Crystal  Symmetry  Theory  Result
RuRhAlSi  F-43m  r2SCAN  avg. Bader charge (Ru) -1.41 e; avg. Bader charge (Rh) -1.42 e; avg. Bader charge (Al) 2.19 e; avg. Bader charge (Si) 0.64 e
monoclinic Ba₃Rh₂In₄  C2/m  r2SCAN  avg. Bader charge (Ba) 1.14 e; avg. Bader charge (Rh) -0.98 e; avg. Bader charge (In) -0.36 e
Ca2MnRh4As3  P-4m2  r2SCAN  avg. Bader charge (Ca) 1.42 e; avg. Bader charge (Mn) 0.72 e; avg. Bader charge (Rh) -0.63 e; avg. Bader charge (As) -0.35 e
Y2Ir2Zn  C2/c  r2SCAN  avg. Bader charge (Y) 1.68 e; avg. Bader charge (Ir) -1.67 e; avg. Bader charge (Zn) -0.03 e
orthorhombic CdPaI₂F₆  Cmmm  r2SCAN+rVV10  avg. Bader charge (Cd) 1.23 e; avg. Bader charge (Pa) 3.28 e; avg. Bader charge (I) -0.14 e; avg. Bader charge (F) -0.70 e
tetragonal Ba₄SnBi  I4₁/amd  r2SCAN  avg. Bader charge (Ba) 1.14 e; avg. Bader charge (Sn) -2.49 e; avg. Bader charge (Bi) -2.09 e
monoclinic ScHfCoSi₂  C2/m  r2SCAN  avg. Bader charge (Sc) 1.55 e; avg. Bader charge (Hf) 1.34 e; avg. Bader charge (Co) -0.83 e; avg. Bader charge (Si) -1.03 e
MgMnP2O7  P-1  r2SCAN+U  avg. Bader charge (Mg) 1.79 e; avg. Bader charge (Mn) 1.61 e; avg. Bader charge (P) 3.88 e; avg. Bader charge (O) -1.59 e
Y3Ga4Al2  C2/m  r2SCAN  avg. Bader charge (Y) 1.62 e; avg. Bader charge (Ga) -1.60 e; avg. Bader charge (Al) 0.77 e
tetragonal MnNi₇Bi₂As₂  I4/mmm  r2SCAN  avg. Bader charge (Mn) 0.70 e; avg. Bader charge (Ni) -0.13 e; avg. Bader charge (Bi) 0.26 e; avg. Bader charge (As) -0.16 e
Sc3ZrNi  C2/m  r2SCAN  avg. Bader charge (Sc) 1.10 e; avg. Bader charge (Zr) -1.00 e; avg. Bader charge (Ni) -2.23 e
tetragonal Sr₄Ca₅La  P4/mmm  r2SCAN  avg. Bader charge (Sr) 0.77 e; avg. Bader charge (Ca) -0.34 e; avg. Bader charge (La) -1.41 e
rhombohedral YSc₃(BO₃)₄  R32  r2SCAN  avg. Bader charge (Y) 2.34 e; avg. Bader charge (Sc) 2.18 e; avg. Bader charge (B) 2.42 e; avg. Bader charge (O) -1.55 e
cubic W₃Ru  Pm3̄n  r2SCAN  avg. Bader charge (W) 0.32 e; avg. Bader charge (Ru) -0.96 e
monoclinic Sc₆Bi₃Sb₂Te  C2/m  r2SCAN+rVV10  avg. Bader charge (Sc) 1.56 e; avg. Bader charge (Bi) -1.54 e; avg. Bader charge (Sb) -1.67 e; avg. Bader charge (Te) -1.39 e
cubic TiCrMnIr  F4̄3m  r2SCAN  avg. Bader charge (Ti) 1.38 e; avg. Bader charge (Cr) 0.33 e; avg. Bader charge (Mn) 0.50 e; avg. Bader charge (Ir) -2.21 e